Simulation summary

According to r²SCAN, La4HgTe3 (Pm-3m) has a logarithmic mean energy of the phonons that couple in r2SCAN of 10.0 meV and a product of λ and the phonons' mean square energy in r2SCAN of 34 meV².

At the r²SCAN level, Ta7W5 (P4/mmm) shows a logarithmic mean energy of the phonons that couple in r2SCAN of 13.7 meV, a London penetration depth without defects in r2SCAN of 36 nm, a coherence length without defects in r2SCAN of 313 nm, a spread of the superconducting gap over the Fermi surface in r2SCAN of 56 % and a product of λ and the phonons' mean square energy in r2SCAN of 150 meV².